dipalladium silicide (Pd2Si) [P-62m], 0.2 at.% excess Pd
functional: RPBE + transition-state theory with r²SCAN vibrations
remark: the same calculation in r2SCAN missed its lab check on diffusion in compounds; the vibrations may not be converged with the k-points; the crystal distorts easily, so it may depend on the cell; may be far off, as the crystal is nearly unstable; a lower path may exist
log10 of the mass-transport (not tracer) diffusion coefficient of Pd in cm²/s at 100 °C in the basal plane: -11.7
log10 of the mass-transport (not tracer) diffusion coefficient of Pd in cm²/s at 300 °C in the basal plane: -9.9
log10 of the mass-transport (not tracer) diffusion coefficient of Pd in cm²/s at 400 °C in the basal plane: -9.4